Simulation summary

Compound; Space group; System; Method; Remark; Result
organosilicate glass (SiCOH) with 25% of its bridges as Si-CH2-Si (Si32C16O48H32 model); -; one N2 molecule, energetically preferred site in one glass model, centered 3.03 Å from the nearest atom of the unperturbed network, closest approach N–H at 2.81 Å, guest at rest; r2SCAN+rVV10; the glass is a bond-switching model; "total Bader charge of the molecule -0.01 e; molecular bond length 1.112 Å; max. atomic displ. (host atoms) 0.05 Å; glass strain energy 0.01 eV"
SiH adlayer on the Ru(10-15) surface; -; 1.35 nm² surface supercell; r2SCAN+rVV10//rev-vdW-DF2; a forced packing, past saturation; adsorbate formation energy averaged over the layer, 17.7 nm⁻², with chemical potentials set by SiH4(g) and H2(g) -1.11 eV
dissociative electron attachment to gas-phase AlH3(NH3) giving AlH2(NH3)⁻ (a weakly bound complex of fragments) + H; -; -; r2SCAN-D4//ωB97X-D3(BJ); not checked against measurements; thermochemical onset at 0 K 3.40 eV
amorphous InGaZnO4 quenched at 270 K/ps; -; "O atom (bonded to 2 In and 1 Ga; 3.22 Å from the defect) at an O vacancy (charge 0; the missing O was bonded to 2 In and 1 Ga; nearest metals Ga at 1.6 Å, In at 1.7 Å, In at 2.5 Å, In at 3.5 Å and In at 3.5 Å)"; r2SCAN; "such values missed their lab check; a learned potential made the glass; the sign means little, as η is near 1"; "¹⁷O NMR quadrupolar coupling parameter C_Q 6.31 MHz; EFG tensor asymmetry 0.92"
a-Al2O3 (7.2 OH/nm²); -; reaction O-H* + Si(nPr)Cl3 → O-Si(nPr)Cl2* + HCl (Si(nPr)Cl3 = trichloro(propyl)silane), 1.11 nm² surface unit cell; optB88-vdW//r2SCAN+rVV10; "r2SCAN+rVV10 missed its lab check on barriers; includes a surface proton's move; one patch of a glass that a learned potential made; other bonds change too; the slab has a lower form"; barrier height measured from the adsorbed state 0.16 eV
bare 2×2-reconstructed Si(111) containing adatoms and rest atoms, following hydrogen adsorption to 10.4 × 10¹⁴ cm⁻²; -; removal of one surface atom as SiH2(g), surface unit cell of 1.53 nm²; rev-vdW-DF2//r2SCAN+rVV10; "not checked against measurements; a rebuilt layer, which a real surface needn't reach; an upper bound"; energy cost of removal at the easiest site found, with any ligands abstracted from the surface 2.78 eV
a-HfO2 (6.7 OH/nm²); -; "HfCl4 adsorbed on a full inhibitor layer of butylamine (bound by BuNH2 + OH* → C4H10N* + H2O; 4.2 per nm²), 1.19 nm² surface unit cell, gas-phase pressure of 10 Pa"; transition-state theory on HSE06-D3(BJ)//r2SCAN+rVV10; "not checked against measurements; it binds more strongly between the inhibitors; one patch of a glass that a learned potential made; rates may be too high at low temperature; with estimated vibrations"; log10 of the equilibrium fractional coverage by the intact molecule at 250 °C, ignoring reactions -6.6
gas-phase dissociation SbCl3(PH3)⁺ (in loosely held pieces) → SbCl2(PH3) + Cl⁺; -; -; ωB97M-V//ωB97X-D3(BJ); "not checked against measurements; DFT may falsely share the charge between the ion's pieces"; dissociation energy at 0 K 7.34 eV
porous carbon-doped oxide (SiCOH) with a methyl-to-silicon ratio of 2:3 (Si27C18O45H54 supercell); -; reaction Si-CH3 + HF → Si-F + CH4 of one molecule with one Si-CH3 bond, at one 1.84 Å bond picked for a low transition state, with the attacked Si bonded to O at 1.62, O at 1.62, O at 1.63 and C at 1.84 Å, and the leaving C to H at 1.09, H at 1.10, H at 1.10 and Si at 1.84 Å at angles of 110°, 111° and 111° to the bond; r2SCAN+rVV10; the glass is a bond-switching model; "ΔZPE of the pre-reaction complex (vs. free molecule + bare glass) 0.08 eV; zero-point energy correction to the transition-state energy relative to the free gas and the empty glass -0.01 eV; ZPE correction to the reaction energy (relative to the free gas and the empty glass, by-product removed to the gas phase) 0.04 eV"
atomic F adsorbed on W(110); -; -; rev-vdW-DF2; -; d_min(F–W), adsorbate F to surface W 2.14 Å
breaking of the germanium–oxygen bond of Ge(OH)3-OSi(OH)3, a cluster mimicking the oxide formed from SiGe, by the F⁻ ion in water; -; extra explicit waters: 3, etchant: 1 M, mechanism: associative; PBE0-D3(BJ)/SMD//B3LYP-D4; this method missed its lab check; "Gibbs free energy barrier at 25 °C (largest rise from the reactants or any preceding minimum) 57.4 kJ mol⁻¹; log10 of the Eyring rate constant per bond (s⁻¹) at 25 °C and 1 M etchant 2.7"
SiOCH, modeled as methylated amorphous SiO2 with 2.8 Si-CH3 and 1.4 OH per nm²; -; "reaction O-H* + Ru(EtCp)2 → O-Ru(EtCp)* + EtCpH (Ru(EtCp)2 = bis(ethylcyclopentadienyl)ruthenium) at a full inhibitor layer of pivalic acid (bound by tBuCOOH + OH* → C5H9O2* + H2O; 0.7 per nm²), 1.45 nm² surface unit cell, gas-phase pressure of 10 Pa"; transition-state theory on ωB97M-V//r2SCAN+rVV10; "not checked against measurements; one patch of a glass that a learned potential made; the slab may have a lower form; with estimated vibrations"; "Arrhenius parameter E_a for the rate constant from the adsorbed state at 250 °C 2.73 eV; log10 of the rate constant from the adsorbed state in s⁻¹ at 250 °C -13.1; base-10 logarithm of the reverse rate coefficient in s⁻¹ at 250 °C 6.7; E_a,des of the gaseous product at 250 °C (Arrhenius) 1.13 eV; log10(k_des/s⁻¹) of the gaseous product at 250 °C 8.3; decadic logarithm of the reaction probability per incident molecule at 250 °C -24.2"
initially bare NiSi(010), in the setting Pnma, whose b is the shortest axis, after adsorbing 7.1 Br per nm²; -; reaction Br(g) → Br(surface), 1.13 nm² cell; RPBE//r2SCAN+rVV10; "not checked against measurements; a rebuilt layer, which a real surface needn't reach; the starting surface has a lower form"; integral reaction energy at this coverage, averaged from zero coverage -2.28 eV
reaction SiN(C(CH3)(NCH3))(CH3)* → Me-amd* + Si* on Si-terminated CoSi2(111); -; Me-amd: N,N'-dimethylacetamidinate; RPBE//rev-vdW-DF2; not checked against measurements; reaction energy for separately adsorbed reactants and products 0.79 eV
amorphous In-Zn oxide (In:Zn = 1:1); -; "O atom (bonded to 3 In; 2.10 Å from the defect) at an O vacancy (charge +2; the missing O was bonded to 3 In and 1 Zn; nearest metals In at 2.1 Å, Zn at 2.5 Å, In at 2.6 Å, In at 2.6 Å and In at 3.5 Å)"; HSE06 on r2SCAN geometries; "such values missed their lab check; a learned potential made the glass; includes a lasting rearrangement of the glass"; ¹⁷O NMR quadrupolar coupling parameter C_Q 5.08 MHz
gaseous MoCl4(PMe3)2⁻; -; quartet, anion of: tetrachlorobis(trimethylphosphine)molybdenum; r2SCAN-D4//ωB97X-D3(BJ); the doublet is spin-contaminated, so the true gap may differ much; ΔE_elec (doublet − quartet) 0.56 eV
Ru2P; Pnma, #62; -; rev-vdW-DF2; has imaginary modes; "highest phonon wavenumber, LO-TO splitting not included 447 1/cm; zero-point vibrational energy 0.042 eV atom⁻¹; lattice vibrational entropy at T = 298 K per mol of formula units 84.3 J/(mol K)"
F at the Σ5 twist boundary on the (001) plane of bcc Mo; -; interstitial site, solute coverage 1.01 atoms/nm²; r2SCAN; -; "minimum F-Mo distance 2.29 Å; Bader charge on the fluorine solute -0.83 e; additional expansion perpendicular to the boundary plane vs. the clean boundary 0.07 Å"
non-crystalline In–Ga–Zn oxide with [In]:[Ga]:[Zn] = 4:2:3; -; "Zn atom (bonded to 4 O; 3.11 Å from the defect) at an O vacancy holding one H (charge -1; as H on metal; the missing O was bonded to 3 In; nearest metals In at 1.7 Å, In at 2.1 Å, In at 2.3 Å, Ga at 3.0 Å and Zn at 3.1 Å)"; r2SCAN; "such values missed their lab check; a learned potential made the glass; it may ionize in a larger cell; metals trap two of the electrons, and in HSE06 such forms are almost never as stable as charge +1"; "⁶⁷Zn quadrupolar coupling constant C_Q 25.1 MHz; EFG tensor asymmetry 0.27"
Ni3Bi2Se2; C2/m; r2SCAN structure, axes c < b < a; HSE06 + Boltzmann transport with a constant mean free path; not checked against measurements; "orbital magnetoresistance with the field perpendicular to the current (three-axis average, field × mean free path = 100 T nm) 1.4 %; orbital magnetoresistance with the field perpendicular to the current (three-axis average, field × mean free path = 1000 T nm) 42 %; orbital Δρ/ρ (B ∥ I, three-axis average, Bℓ = 100 T nm) 0.78 %; orbital Δρ/ρ (B ∥ I, three-axis average, Bℓ = 1000 T nm) 18 %"
amorphous Si3N4 with NH2 and NH surface densities of 4.3 and 4.3 nm⁻², respectively; -; "surface N atom (bonded to 3 Si, and to Zr of the adsorbate; 1.5 Å below the adsorbate-free surface's top heavy atom) beside intact adsorbed ZrCl4, surface concentration Γ = 0.86 nm⁻²"; r2SCAN on r2SCAN+rVV10 geometries; "one small patch, and a learned potential made the glass; the surface is metastable, as it has a lower form"; "net Bader charge of the nitrogen atom in the ground state -2.23 e; q_Bader(N) with the core hole (hole charge included) -1.72 e"
non-crystalline In–Ga–Zn oxide with [In]:[Ga]:[Zn] = 5:1:3; -; "In atom (bonded to 6 O; 3.19 Å from the defect) at interstitial H (charge +1; as a hydroxyl; nearest metals In at 2.3 Å, In at 2.5 Å, In at 2.6 Å, Ga at 2.6 Å and In at 3.2 Å)"; r2SCAN; "such values missed their lab check, which had only other elements; a learned potential made the glass"; "¹¹⁵In nuclear quadrupole coupling constant (C_Q) -200 MHz; EFG tensor asymmetry 0.74"
adsorbed Mo(HF)NF on β-phase Mo2N(001) with a mixed Mo–N termination; -; -; rev-vdW-DF2; "this method missed its lab check; some starts fell apart, so it may be short-lived"; formation energy (reference phases: Mo(s), HF(g), NH3(g), H2(g)) -1.02 eV
gaseous IrF5; -; name: iridium pentafluoride; CCSD(T)//ωB97X-D3(BJ); "not checked against measurements; includes a large, rough spin-orbit shift"; adiabatic ionization energy (AIE) 12.18 eV